First-principles data

Task: estimate the optB88-vdW//rev-vdW-DF2 result for the step NH2* + O* -> NH* + OH* over Sc/Si-terminated ScSi(010), axes c < a < b (remark: the same calculation in rev-vdW-DF2 missed its lab check).
Answer: activation energy E_a (reference: reactants adsorbed separately) 1.17 eV

Task: estimate the optB88-vdW//rev-vdW-DF2 result for the reaction NH* + O* → OH* + N* on Al/Cu-terminated η2-CuAl(001) (axes b < c < a) (remark: the same calculation in rev-vdW-DF2 missed its lab check).
Answer: activation energy E_a (reference: reactants adsorbed separately) 1.55 eV

Q: What does rev-vdW-DF2 give for the reaction Ti(CH3)Cl3* + AlCl2* → Ti(CH3)Cl2* + AlCl3* on the Al-terminated Al3Ti(110) surface (remark: this method missed its lab check)?
A: The activation energy E_a (reference: reactants adsorbed separately) is 0.37 eV.

Task: estimate the rev-vdW-DF2 result for the reaction Ru(dmpd)2* + H* → Ru(dmpd)* + Hdmpd* on Ru(10-11) (Hdmpd: 2,4-dimethyl-1,3-pentadiene, dmpd: 2,4-dimethylpentadienyl) (remark: this method missed its lab check; the path may rise further; a lower path, on which other bonds change too, may exist; only an estimate, as no saddle converged).
Answer: activation energy E_a (reference: reactants adsorbed separately) 0.34 eV

Q: What does optB88-vdW//rev-vdW-DF2 give for the ALD surface step MoO2F2* + Zn* → MoO2F* + ZnF* on Mo(110) with 14.3 nm⁻² of preadsorbed Zn (1.12 nm² cell) (remark: the same calculation in rev-vdW-DF2 missed its lab check on clean surfaces' barriers; the barrier may be too low, as DFT didn't follow the whole path; only an estimate, as no saddle converged)?
A: The activation energy E_a (reference: reactants adsorbed separately) is 0.33 eV.

Task: estimate the r2SCAN+rVV10//rev-vdW-DF2 result for the surface step H2O* + I* → HI* + OH* on the Ni/Si-terminated (010) surface of NiSi, indexed with axes b < a < c (remark: the same calculation in rev-vdW-DF2 missed its lab check).
Answer: activation energy E_a (reference: reactants adsorbed separately) 1.03 eV

Q: What does rev-vdW-DF2 give for cyclo[CCCH2CH2CCCH2CH]_ad + O_ad → cyclo[CCCH2CH2CCCHCH]_ad + OH_ad on the (100) surface of Ir (remark: this method missed its lab check)?
A: The activation energy E_a (reference: reactants adsorbed separately) is 0.97 eV.

Task: estimate the RPBE//rev-vdW-DF2 result for Rh(CH2CHCH2)3* + O* → Rh(CH2CHCH2)2* + CH2CH(CH2)O* on Rh(100) (remark: a bond is so stretched that an adsorbate may be little more than its pieces; the barrier may be far too high, as the path may not begin at the reactant's lowest pose; the path may not begin at the reactant's pose; DFT didn't follow the whole path).
Answer: activation energy E_a (reference: reactants adsorbed separately) 1.19 eV

Task: estimate the rev-vdW-DF2 result for the reaction Si2H6* + F* → SiH3SiH2* + HF* on Mo/Si-terminated tetragonal MoSi2(110) (remark: this method missed its lab check; an adsorbate has partly split).
Answer: activation energy E_a (reference: reactants adsorbed separately) 1.02 eV

Q: What does RPBE//rev-vdW-DF2 give for the reaction MoCl5* + SiI3* → MoCl4* + SiClI3* on Si-terminated Mo5Si3(110) (remark: the saddle has no imaginary mode on a rigid slab; further bonds break past the saddle)?
A: The activation energy E_a (reference: reactants adsorbed separately) is 0.72 eV.

Q: What does RPBE//rev-vdW-DF2 give for the elementary step *AlF + *H → *Al + *HF on the Al-terminated (10-11) surface of Ni2Al3 (remark: a lower path, on which other bonds change too, may exist)?
A: The activation energy E_a (reference: reactants adsorbed separately) is 2.79 eV.

Q: What does r2SCAN+rVV10//rev-vdW-DF2 give for the reaction ZrBr2* + H* → ZrBr* + HBr* on Si-terminated ZrSi2(021) (axes c < a < b) (remark: the same calculation in rev-vdW-DF2 missed its lab check; only an estimate, as no saddle converged; the top lies below the separated reactants or products)?
A: The activation energy E_a (reference: reactants adsorbed separately) is 2.24 eV.

Q: What does RPBE//rev-vdW-DF2 give for the reaction HfCp(NH)Cl2* + H* → HfCp(NH)Cl* + HCl* on Hf/N-terminated HfN(100) (remark: the surface itself rearranges; freeing the products takes more than this barrier; only an estimate, as no saddle converged; a reactant or product has no intact minimum)?
A: The activation energy E_a (reference: reactants adsorbed separately) is 1.41 eV.

Task: estimate the rev-vdW-DF2 result for the reaction Ti(CH3)Cl3* + Si* → Ti(CH3)Cl2* + SiCl* on Si-terminated C54-TiSi2(111) precovered with 8.8 Si per nm² (1.36 nm² cell) (remark: this method missed its lab check on clean surfaces' barriers; the barrier may be too low, as DFT didn't follow the whole path; DFT didn't follow the whole path).
Answer: activation energy E_a (reference: reactants adsorbed separately) 0.31 eV

Task: estimate the rev-vdW-DF2 result for the elementary step Al(CH3CH(CH2)CH3)2* + RuCl4* → Al(CH3CH(CH2)CH3)2Cl* + RuCl3* on RuAl(110) with mixed Al/Ru termination (remark: this method missed its lab check).
Answer: activation energy E_a (reference: reactants adsorbed separately) 0.80 eV

Q: What does r2SCAN+rVV10//rev-vdW-DF2 give for the reaction Me-amd* + O* → CH3NC(CH3)NCH2* + OH* on Cu(111) (Me-amd: N,N'-dimethylacetamidinate) (remark: the same calculation in rev-vdW-DF2 missed its lab check)?
A: The activation energy E_a (reference: reactants adsorbed separately) is 0.98 eV.

Q: What does r2SCAN+rVV10//rev-vdW-DF2 give for the reaction AlH3F* + ZrF3* → ZrHF3* + AlH2F* on Al-terminated D023-ZrAl3(110) (remark: the same calculation in rev-vdW-DF2 missed its lab check)?
A: The activation energy E_a (reference: reactants adsorbed separately) is 0.31 eV.

Q: What does rev-vdW-DF2 give for CCHCH2CHCCH2CH2CO* + O* → CCHCH2CHCCHCH2CO* + OH* on Pt(111) (remark: this method missed its lab check)?
A: The activation energy E_a (reference: reactants adsorbed separately) is 1.49 eV.